{"compound": "a-HfO₂ with 6.7 F/nm²", "system": "reaction [C2H6N]* + MoCl5 → Cl* + [C2H6N]MoCl4 at a full inhibitor layer of (dimethylamino)trimethylsilane (bound by SiMe3(NMe2) + F* → C2H6N* + SiC3H9F; 2.5 per nm²), surface cell area 1.19 nm²", "method": "r2SCAN+rVV10", "remark": "an unconfirmed saddle; one patch of a glass that a learned potential made; the slab has a lower form", "partial charge of the reacting Hf atom at the transition state from Bader analysis [e]": 2.69, "partial charge of the reacting N atom at the transition state from Bader analysis [e]": -0.91, "partial charge of the reacting Mo atom at the transition state from Bader analysis [e]": 1.88, "partial charge of the reacting Cl atom at the transition state from Bader analysis [e]": -0.62}